DD-PBE0 on HSE06 geometries run on bixbyite In2O3, magnesium–nitrogen defect pair (Mg(In)–N(O)), charge +1, spin 1/2, on the In site with 6 O at a mean 2.19 Å, about C1 symmetry, nucleus: In with 5 O at 2.08 to 2.20 Å, 3.06 Å from the atom with the most spin finished: ¹¹⁵In nuclear quadrupole coupling constant = -116 MHz, integrated spin magnetization in the atom's Voronoi volume = 0.003 electrons